Calculated properties

At the HSE06 level, a neutral Au vacancy defect (10-fold site) in Ca3Au8Sn3 (P-1) (28-atom cell, from the pure elements) (remark: doubtful: it includes the strain energy of another functional's geometry) shows a defect formation enthalpy ΔHf of 0.63 eV.
At the r2SCAN+SOC level, YbPb(110) surface (P4/mmm) (12.5 Å film) (remark: doubtful) shows a N(E) within ~0.2 eV of EF of 4.878 states/eV per atom.
According to HSE06, the (11-20) surface of Sc5C (R-3m) (9.8 Å film) has a calculated band-gap energy of 0.00 eV.
At the PBEsol level, Y at the Sc position (next to 3 Se and 3 Te) in Sc3Te2Se2 (P-1) (1 in 12) shows a substitutional energy of -0.29 eV.
According to r2SCAN+rVV10, a 2D sheet of CdBr2 (R-3m) (4 layers) has a calculated band-gap energy of 3.56 eV.
At the HSE06 level, Sc6RuP2(10-10) surface (P-62m) (6.2 Å film) (remark: doubtful: it includes the strain energy of another functional's geometry) shows a γ_surf of 0.94 J m-2.
At the r2SCAN+D3(BJ) level, Br at the I position in ZrVI6 (P-31m) (1 in 18) (remark: not the ground state) shows an a of 7.200 Å, a c lattice constant of 6.730 Å, an average distance from the impurity site to the 2 nearest atoms of 2.645 Å and a relative change in mean atomic volume of -0.785 %.
According to r2SCAN, spinel Mg2VO4 has an E_f of -2.86 eV atom⁻¹.
According to PBEsol, a (001)-cut slab of NbGe (about 10 Å thick, with Ta for the outermost Nb) has a WF of 4.24 eV.
According to PBEsol, BeCd4S2Te3 (Cm) has an average volume per atom of 27.8 Å³ per atom.
According to PBEsol, TiAu2(101) surface (I4/mmm) (6.3 Å film) has a magnetic moment of 0.16 μ_B/atom.
At the PBEsol level, SrRh2Sn2(100) surface (P4/nmm) (6.8 Å film) shows a WF of 3.81 eV.
According to r2SCAN+D3(BJ), InGa3Al2Te6 (Cm) (remark: doubtful) has an electron band mass of 0.26 m_0.
At the PET-OMat-S (machine-learned potential) level, In4AlBP4As2 (P1) shows an average volume per atom of 23.2 Å³ per atom.
At the r2SCAN level, ScCo2(10-10) surface (P6_3/mmc) (8.2 Å film) shows a N(E) within ~0.2 eV of EF of 0.785 states/eV per atom, a spin polarization around the Fermi energy of -33.79 % and a largest local magnetic moment (spin contribution) of 1.962 Bohr magnetons.
At the HSE06 level, Fr2AsOF5 (I4mm) shows an a of 6.449 Å, a c lattice constant of 9.791 Å, a crystal density of 5.154 g/cc, a nearest-neighbor distance averaged over all atoms of 2.100 Å and a shortest interatomic contact of 1.655 Å.
At the MACE-MPA-0 (machine-learned potential) level, HfFe6Sn6(10-11) surface (P6/mmm) (8.1 Å film) (remark: not the ground state) shows a γ_surf of 0.98 J m-2.
According to r2SCAN+SOC, the (110) surface of NbVMo2 (Fm-3m) (8.8 Å film) has a N(E) within ~0.2 eV of EF of 0.918 states/eV per atom.
At the EAM (force field) level, ZrPd2Cu(100) surface (I4/mmm) (5.9 Å film) shows a γ_surf of 1.78 J m-2.
According to r2SCAN, a (100) film of Sr2Ni3 (about 8 Å thick) has a calculated band-gap energy of 0.00 eV.
According to PET-OMat-S (machine-learned potential), delta-Al3Ni2 (P-3m1) has an E_f of -0.61 eV atom⁻¹. Measurements on Al3Ni2 (P-3m1) find a formation enthalpy of -67.5 kcal/mol (298 K).
According to PBEsol, Bi substituting for Sn (site 1 of 2) in Ba4Sn3O10 (I4/mmm) (1 in 6) (remark: doubtful) has a total magnetic moment per cell of 0.368 Bohr magnetons and a largest local magnetic moment (spin contribution) of 0.055 Bohr magnetons.
At the MACE-MPA-0 (machine-learned potential) level, Co4Ni(100) surface (C2/m) (3.5 Å film) shows a γ_surf of 2.49 J m-2.
According to r2SCAN, PtNi3GeSi3 (R3) has a N(E) within ~0.4 eV of EF of 0.369 states/eV per atom.
According to HSE12s, PdNi2Sn4 (C2/m) has a N(E) within ~0.2 eV of EF of 0.284 states/eV per atom.
At the HSE06 level, the (111) surface of Zr3Sn (Pm-3m) (12.7 Å film) shows a N(E) within ~0.2 eV of EF of 0.819 states/eV per atom.
At the r2SCAN level, a neutral O vacancy defect (next to 2 Ru) in 6H-perovskite Ba3CaRu2O9 (30-atom cell, from the pure elements) (remark: not the ground state; doubtful: the cells may be in different spin or electronic states, so their differences needn't come from the stated change) shows a defect formation enthalpy ΔHf of 3.33 eV.
At the r2SCAN level, a sheet of Ge3S2I2 (C2/m) (2 layers) shows an electron affinity of 4.02 eV.
According to r2SCAN, Zr at the Sc position in a sheet of ScOBr (1 in 8) (remark: doubtful) has a VBM depth below vacuum of 3.96 eV.
At the LDA level, Si substituting for Bi in Na2Li2CaBi2 (R-3m) (1 in 8) (remark: doubtful: it includes the strain energy of another functional's geometry) shows a substitutional energy of 1.92 eV.
According to HSE06, Mg at the Si position (site 3 of 5) in SiGe (Pmm2) (1 in 16) (remark: doubtful: it includes the strain energy of another functional's geometry) has a substitutional energy of 1.97 eV.
At the MACE-MPA-0 (machine-learned potential) level, Rh at the Ta position in D022 TaPd3 (1 in 9) shows a substitutional energy of 1.76 eV.